When the complex formed by a substitutional Sb atom and a native Si interstitial (Sb_Si–Si_i) in silicon (q = 0, S = 1/2, approximate Cs symmetry) is calculated with DD-PBE0 on HSE06 geometries, the integrated spin density summed over all Sb sites is 0.37 electrons and the integrated spin density summed over all Si sites is 0.63 electrons.